Calculated properties

MgTi5Mn4 (No. 123) by r2SCAN -> states at the Fermi level 0.57 per eV per atom
Pd7Pt2In3 (No. 69) by r2SCAN -> states at the Fermi level 0.41 per eV per atom
ScC (Pnma) by r2SCAN -> states at the Fermi level 0.27 per eV per atom
TlMnTeO6 (No. 149) by r2SCAN -> states at the Fermi level 0.22 per eV per atom
Y11Co4Zn9 (No. 65) by r2SCAN -> states at the Fermi level 0.56 per eV per atom
Ti4Co2Zn5 (P2/m) by r2SCAN -> states at the Fermi level 0.57 per eV per atom
MgRh2Sb (No. 123) by r2SCAN -> states at the Fermi level 0.30 per eV per atom
Mg6Ga5Ge (No. 65) by r2SCAN -> states at the Fermi level 0.34 per eV per atom
PtAuGa4 (No. 123) by r2SCAN -> states at the Fermi level 0.35 per eV per atom
ErCuPb (No. 186) by r2SCAN -> states at the Fermi level 0.12 per eV per atom
Ti4CuGe3 (No. 140) by r2SCAN -> states at the Fermi level 0.71 per eV per atom
Y12In3Al (No. 123) by r2SCAN -> states at the Fermi level 0.72 per eV per atom
MgHfIr4Zn2 (No. 123) by r2SCAN -> states at the Fermi level 0.31 per eV per atom
Ce3W2N6 (No. 139) by r2SCAN -> states at the Fermi level 0.45 per eV per atom
Y2PtSi2 (No. 127) by r2SCAN -> states at the Fermi level 0.34 per eV per atom
VMn2Zn (No. 123) by r2SCAN -> states at the Fermi level 0.22 per eV per atom
Ca3MnGa3Ge2 (No. 189) by r2SCAN -> states at the Fermi level 0.32 per eV per atom
La2RuIr3Sb4 (No. 115) by r2SCAN -> states at the Fermi level 0.54 per eV per atom
CaIrGe2 (No. 71) by r2SCAN -> states at the Fermi level 0.51 per eV per atom
Mn4FeGa (C2/m) by r2SCAN -> states at the Fermi level 0.40 per eV per atom
MgAgAuIn (No. 216) by r2SCAN -> states at the Fermi level 0.22 per eV per atom
Ca2PdAuAs2 (No. 187) by r2SCAN -> states at the Fermi level 0.21 per eV per atom
Hf2CuSb3 (No. 115) by r2SCAN -> states at the Fermi level 0.49 per eV per atom
La3Ga2 (No. 15) by r2SCAN -> states at the Fermi level 0.56 per eV per atom